At the rev-vdW-DF2 level, the reaction Ta((CH3)3CN)(NH3)* → Ta(NH3)* + (CH3)3CN* on N-terminated ε-TaN(10-11) (remark: the saddle has no imaginary mode on a rigid slab) shows a Ta–N distance in the transition state, breaking bond of 3.07 Å, a net charge on the adsorbate at the saddle point (Bader partitioning) of 0.05 e and a ZPE(TS) − ZPE(reactant state) of -0.02 eV.